MS0 run on Co5Ga (Cmmm), spins ferromagnetic finished: electronic DOS in a window of about ±0.4 eV centered on the Fermi energy = 0.610 states/eV per atom, spin polarisation in the vicinity of the Fermi level = -11.52 %, largest local magnetic moment (spin contribution) = 1.561 μ_B
r2SCAN run on CaFeNiSi2 (I-4m2), -1% biaxial strain in the (001) plane (remark: doubtful: the average over energy may be far from the value at the Fermi level itself, and can even change the other way) finished: electronic DOS in a window of about ±0.2 eV centered on the Fermi energy = 0.369 states/eV per atom
BEEF-vdW run on hexagonal C₂SnZnZr₄ (P6̄m2, #187), in the Ta₄ZnSnC₂ lattice finished: electronic DOS in a window of about ±0.2 eV centered on the Fermi energy = 0.611 states/eV per atom
r2SCAN run on orthorhombic CoIr₅ (Amm2, #38), AFM ↑↓↑↓ finished: net magnetic moment μ = 0.00 μB/atom
BEEF-vdW run on Mg5Y (P4/mmm) finished: electronic DOS in a window of about ±0.2 eV centered on the Fermi energy = 0.566 states/eV per atom, energy relative to the Cmmm phase = 9.93 meV/atom
GW (G0W0 from HSE06) run on bcc sulphur hexafluoride, at 2 GPa finished: calculated Eg^dir = 13.34 eV
OFR2 run on tetragonal FeNi₂Ta (P4/mmm, #123) finished: mean atomic volume = 11.9 Å3/atom
PBEsol run on rhombohedral ordered Ge₁.₅Si₁.₅N₄ (R3, #146), (0001)-plane biaxial strain: +1.5% finished: static k value = 10.6
MACE-MPA-0 (machine-learned potential) run on tetragonal AlCoGa (P4₂/mmc, #131), under uniaxial strain of +3% in the [001] direction finished: strain energy = 9.924 meV/atom, axial stress under uniaxial loading (tensile positive) = 6.862 GPa
PBEsol+SOC run on tetragonal GdMn₂Si₂ (I4/mmm, #139) finished: net magnetic moment μ = 2.06 μB/atom [measured: saturation moment per atom 0.874 μB (ThCr2Si2 type, powder, 4.2 K, at 20 kOe, Faraday method)]
HSE06 run on monoclinic Al₂AsBiH₂Rb₂ (Pm, #6), under uniaxial strain of -1.6% in the [010] direction finished: calculated Eg^dir = 1.977 eV, strain energy = 1.251 meV/atom, axial stress under uniaxial loading (tensile positive) = -0.943 GPa
CHGNet 0.3.0 (machine-learned potential) run on tetragonal Fe₆GaTl (P4/mmm, #123), (001)-plane biaxial strain: -0.75% (remark: doubtful: it relaxed to a cell whose proportions differ from the given one's by over 8%) finished: mean atomic volume = 13.4 Å3/atom
LDA run on tetragonal AsInS₄ (I4̄, #82) finished: average electron effective mass = 0.74 m0
r2SCAN run on tetragonal Fe₈Zn (I4/mmm, #139) finished: electronic DOS in a window of about ±0.2 eV centered on the Fermi energy = 0.618 states/eV per atom, spin polarisation in the vicinity of the Fermi level = -54.87 %, largest local magnetic moment (spin contribution) = 2.729 μ_B
PBEsol run on CrNi5C2N2 (Cm), at 1.5 GPa finished: calculated band-gap energy = 0.00 eV
PBEsol run on Nb6MoPd (Cmmm) finished: electronic DOS in a window of about ±0.4 eV centered on the Fermi energy = 0.825 states/eV per atom, relative energy E_rel (reference: I4/mmm ordering) = -29.30 meV/atom
rVV10 run on HfNbSe3Te (Pm) finished: calculated band-gap energy = 0.00 eV
SOGGA run on MgZnAl4Se8 (R3m) finished: mh* (harmonic average over directions) = 0.869 m0
r2SCAN run on orthorhombic Ba₃OSi (Imma, #74) finished: K0 = 42 GPa
r2SCAN run on orthorhombic CsKSb₃ (Fmmm, #69) finished: unit-cell edge length a = 9.232 Å, unit-cell parameter b = 10.94 Å, unit-cell parameter c = 17.73 Å, crystallographic density Dx = 3.987 g/cm^3, mean NN distance = 3.217 Å
r2SCAN run on Au2Ni2In2BiSb (Pm), on the lattice of Co2Ni2In2BiSb finished: electronic DOS in a window of about ±0.2 eV centered on the Fermi energy = 0.401 states/eV per atom
HSE06 run on tetragonal AlSnTa₄ (I422, #97) finished: K0 = 189 GPa
PBEsol+SOC run on tetragonal Al₂CrGa (I4/mmm, #139) finished: electronic DOS in a window of about ±0.4 eV centered on the Fermi energy = 0.361 states/eV per atom, largest local magnetic moment (spin contribution) = 1.625 μ_B, maximum magnitude of the site-projected orbital moment = 0.011 μ_B
r2SCAN run on UOsB4 (Cmmm) (remark: doubtful: the cells may be in different spin or electronic states, so their differences needn't come from the stated change) finished: formation energy = -0.50 eV atom⁻¹